Crystal  Symmetry  Method  Remark  Formation energy referenced to the P2/m phases of HfTaS2Se2 and HfVS2Se2 [meV/atom]
Hf2 S4 Se4 Ta1 V1  C2/m  r2SCAN+D3(BJ)  doubtful: the cell and its end members may not have kept one structure  -36.18